Computed values

| Compound | Space group | Case | Theory | Remark | Result |
|---|---|---|---|---|---|
| Ni-Ag-Cu compound NiAgCu2 | P4mm, No. 99 | - | hybrid DFT (HSE06) | doubtful: it includes the strain energy of another functional's geometry | formation energy from the elements 0.18 eV per atom |
| Sr4ZnTl | P4/mmm | - | MACE-MPA-0 (machine-learned potential) | - | volume per atom 39.5 A^3/atom |
| sodium silver chloride NaAg4Cl5 | I4/mmm, No. 139 | - | DFT-PBEsol | without LO-TO splitting | highest Γ-point phonon frequency 203 cm^-1 |
| BaSrAu2 | P4/mmm | - | DFT-PBEsol | - | lowest optical phonon frequency at Γ (imaginary shown as negative) 52.16 cm^-1; basal-plane ρe-ph at 300 K 21.06 μΩ cm; phonon-limited electrical resistivity ρc at 300 K 21.72 μΩ cm; λe-ph 0.414; electron MFP at 300 K 6.698 nm |
| lithium oxide LiO | P-6m2, No. 187 | under +1.5% shear between [0001] and [11-20] | hybrid DFT (HSE06) | - | average nearest-neighbour interatomic distance 1.773 angstrom; shortest Li nearest-neighbour distance 1.938 angstrom; longest Li bond length in the first coordination shell 2.184 angstrom |
| Al1 As2 In3 P2 | P3m1, No. 156 | -4.5% [1-100] uniaxial strain | DFT-PBEsol | without LO-TO splitting | highest Γ-point phonon frequency 384 cm^-1 |
| zirconium carbide Zr2C | P-3m1, No. 164 | - | BEEF-vdW | without LO-TO splitting | highest Γ-point phonon frequency 532 cm^-1 |
| sodium lithium nitride Na2LiN9 | C2/m, No. 12 | - | DD-PBE0 | - | calculated band gap 7.43 eV |